Computed values

- a-SiO₂ (4.1 OH/nm²), band of the N-C stretch of CH3 bonded to N (mixed with the N-C stretch of CH2 bonded to C and N; one mode per cell) at the reacting site before the step O-H* + (O)2Hf(NEtMe)2* → (O)3Hf(NEtMe)* + HNEtMe (earlier: Hf(NEtMe)4 binds at O-H and loses NEtMe as HNEtMe, then the grafted group loses NEtMe as HNEtMe to another O-H), 1.5 nm² cell: rev-vdW-DF2 (remark: such values missed their lab check in r2SCAN+rVV10; one small patch, and a learned potential made the glass) ν̃_harm 1118 cm⁻¹